Task: estimate the PBEsol on HSE06 geometries result for interstitial Zn in diamond cubic Si (Fd-3m) (charge +1, spin 1/2, about Td symmetry, nucleus: Si with 4 Si at 2.36 to 2.42 Å and 1 Zn at 2.76 Å, 2.76 Å from the atom with the most spin, mean of 6 alike) (remark: probably depends on the cell's size; the isotropic part lacks core polarization).
Answer: isotropic ²⁹Si hyperfine coupling a -25.0 MHz and axial ²⁹Si hyperfine coupling b (A∥ = a + 2b) -0.66 MHz